Simulation summary

CuAgN2C2O2 [C2/m]
functional: rVV10
remark: doubtful: the cell and its end members may not have kept one structure
enthalpy of mixing ΔH_mix from the Cmcm end members AgNCO and CuNCO: -9.588 meV atom⁻¹